DFT results

Crystal	Case	Method	Remark	Result
an O vacancy with added N near the interface of amorphous HfO2 on amorphous InGaZn4O7	0.9 Å into the amorphous InGaZn4O7 from interface 2	HISS	one site in one model; not checked against measurements	energy gain on capture of a free N atom (positive if bound) without change of the charge state 0 3.69 eV; energy required to remove the N atom to a free atom, with the Fermi level at the CBM of amorphous InGaZn4O7 5.00 eV
model 2 of the a-SiO2/a-InGaZnO4 interface with a nearby O vacancy and added N	distance from interface 2 into the amorphous SiO2: 0.5 Å	HISS	one site in one model; not checked against measurements	energy gain on capture of a free N atom (positive if bound) without change of the charge state +1 4.35 eV
V_O with added N near the a-Al2O3/a-InGaZnO4 interface	distance from interface 1 into the amorphous InGaZnO4: 6.4 Å	r²SCAN	one site in one model; the defect moves or rebonds away from this site; a lower structure may be missing; not checked against measurements	energy required to remove the N atom to a free atom, with the Fermi level at the CBM of amorphous InGaZnO4 2.97 eV
oxygen vacancy complexed with nitrogen in the vicinity of the interface of amorphous Al2O3 with bixbyite-type In2O3(001)	distance from interface 1 into the amorphous Al2O3: 0.1 Å	HSE06	one site in one model; a nearby site is lower; a lower state of another sort isn't counted; a lower structure may be missing; includes a wider rearrangement of the stack; not checked against measurements	energy gain on capture of a free N atom (positive if bound) without change of the charge state +2 3.45 eV
V_O with added N near the a-Al2O3/a-SiO2 interface	distance from interface 1 into the amorphous Al2O3: 0.6 Å	r²SCAN	one site in one model; not checked against measurements	energy gain on capture of a free N atom (positive if bound) without change of the charge state 0 4.90 eV; nitrogen binding energy (positive when bound, relative to the free atom) for a midgap Fermi level in amorphous Al2O3 4.90 eV
an O vacancy with added N near the interface of amorphous HfO2 on amorphous InGa3Zn2O8	5.8 Å into the amorphous HfO2 from interface 1	HSE06	one site in one model; a lower structure may be missing; includes a wider rearrangement of the stack; not checked against measurements	energy gain on capture of a free N atom (positive if bound) without change of the charge state +2 1.94 eV; energy released on binding a free N atom, with the Fermi level at the valence-band maximum of amorphous InGa3Zn2O8 6.75 eV; nitrogen binding energy (positive when bound, relative to the free atom) for a midgap Fermi level in amorphous InGa3Zn2O8 3.89 eV
O vacancy with added N near the interface of monoclinic HfO2(001) on amorphous SiO2	interface 1, 0.2 Å deep in the monoclinic HfO2	r²SCAN	one site in one model; the defect moves or rebonds away from this site; not checked against measurements	binding energy (positive if bound) relative to a free N atom (Fermi level at mid-gap of monoclinic HfO2) 4.26 eV
V_O with added N near the a-Al2O3/a-InGa3Zn2O8 interface	distance from interface 1 into the amorphous InGa3Zn2O8: 0.3 Å	HSE06	one site in one model; not checked against measurements	energy gain on capture of a free N atom (positive if bound) without change of the charge state +1 3.56 eV; energy gain on capture of a free N atom (positive if bound) without change of the charge state 0 3.53 eV
an O vacancy with added N near the interface of amorphous Al2O3 on amorphous InGaZn4O7	6.4 Å into the amorphous InGaZn4O7 from interface 1	HISS	one site in one model; includes a wider rearrangement of the stack; not checked against measurements	energy gain on capture of a free N atom (positive if bound) without change of the charge state +1 3.51 eV
V_O with added N near the a-Al2O3/a-In3GaZn2O8 interface	distance from interface 1 into the amorphous Al2O3: 0.4 Å	HSE06	one site in one model; a lower structure may be missing; not checked against measurements	energy gain on capture of a free N atom (positive if bound) without change of the charge state +2 0.78 eV; energy released on binding a free N atom, with the Fermi level at the valence-band maximum of amorphous In3GaZn2O8 0.78 eV; nitrogen binding energy (positive when bound, relative to the free atom) for a midgap Fermi level in amorphous In3GaZn2O8 0.78 eV; energy required to remove the N atom to a free atom, with the Fermi level at the CBM of amorphous In3GaZn2O8 3.06 eV
O vacancy with added N near the interface of amorphous HfO2 on monolayer WSe2	distance from interface 1 into the amorphous HfO2: 2.0 Å	r²SCAN+rVV10	one site in one model; not checked against measurements	energy gain on capture of a free N atom (positive if bound) without change of the charge state 0 6.50 eV